Simulation summary

According to transition-state theory on rev-vdW-DF2//r²SCAN+rVV10, the reaction [C8H17S]* + Ru(tmm)(CO)3 → [C8H17S]Ru(tmm)(CO)2* + CO (Ru(tmm)(CO)3 = tricarbonyl(trimethylenemethane)ruthenium) at a full inhibitor layer of 1-octanethiol (bound by OctSH → C8H17S* + ½ H2; 5.7 per nm²) on bare Ru(0001) surface (1.57 nm² supercell, gas pressure 10 Pa) (remark: not checked against measurements; from a constrained structure, not a true saddle; the final products' energy is unknown; with estimated vibrations) has a base-10 logarithm of the per-site net rate in s⁻¹ at 150 °C, assuming no competing reactions of -43.0, a base-10 logarithm of the per-site net rate in s⁻¹ at 250 °C, assuming no competing reactions of -35.1 and a base-10 logarithm of the per-site net rate in s⁻¹ at 350 °C, assuming no competing reactions of -29.6.